Simulation summary

[PBEsol] TiRuFeAl (space group F-43m): Debye temperature (elastic) = 521.0 K
[N12-SX] LaAgZn2 (space group Fm-3m): average DOS within approximately ±0.2 eV of the Fermi level = 0.321 states/eV per atom, mean magnitude of the group velocity on the Fermi surface = 5.537 10⁵ m/s